Calculated properties

Br₉Cs₃MgTi (P6₃22) was studied in DFT (r2SCAN), where its density equals 4.10 g/cm³, its energy above competing phases equals 14 meV/atom and its cohesive energy equals 3.25 eV/atom.
Within DFT (r2SCAN), wurtzite SZn (P6₃mc) is found to have a density of 4.13 g/cm³, an energy above competing phases of -597 meV/atom and a cohesive energy of 3.19 eV/atom. Experiment gives SZn (P63mc) a density of 4.09 g/cm³ (wurtzite 2H, X-ray density). Experiment gives SZn (phase not stated) a cohesive energy of 3.16 eV per atom.
W6RuPt (Pm-3) was studied in DFT (r2SCAN), where its density equals 18.64 g/cm³, its energy above competing phases equals 174 meV/atom, its cohesive energy equals 7.39 eV/atom and its states at Fermi level equals 0.86 per eV per atom.
I₂Zr (P6₃/mmc) was studied in DFT (r2SCAN), where its density equals 5.88 g/cm³, its energy above competing phases equals 33 meV/atom and its cohesive energy equals 3.74 eV/atom.